Crystal; Case; Theory; Remark; Height above the topmost non-hydrogen atom of the adsorbate-free surface [Å]
adsorbate-free Si(100) with buckled Si-Si dimers in a p(2×2) arrangement; "F atom (in F3S; bonded to S; F-S 1.75 Å; one of 2 alike) of reacted SF6 (split into F3S (on Si) and 3 × F (on Si)), 0.85 nm⁻² coverage"; r2SCAN+rVV10; other products may be lower; 0.8
amorphous Al₂O₃ surface at a coverage of 7.2 OH per nm²; "F atom (bonded to Si; F-Si 1.63 Å) of intact adsorbed SiF4, 0.90 nm⁻² coverage"; r2SCAN+rVV10; "one small patch, and a learned potential made the glass; the surface is metastable, as it has a lower form; a bond of the surface opens"; 1.7
Ru(0001) with a quarter monolayer of atomic oxygen adsorbed at hcp hollows in a (2×2) arrangement; "Cl atom (bonded to Si, and to Ru of the surface; Cl-Si 2.20 Å, Cl-surface Ru 2.56 Å) of intact adsorbed Si2Cl6, 0.99 nm⁻² coverage"; r2SCAN+rVV10; at best metastable, as a reacted form is lower; 1.3
amorphous SiO₂ surface at a coverage of 4.1 OH per nm²; "C atom (in a molecule with no bond to the surface; bonded to O and Ru; C-O 1.17 Å, C-Ru 1.86 Å) of intact adsorbed tricarbonyl(1,3-cyclohexadiene)ruthenium, 0.69 nm⁻² coverage"; r2SCAN+rVV10; "one small patch, and a learned potential made the glass; the surface is metastable, as it has a lower form"; -0.2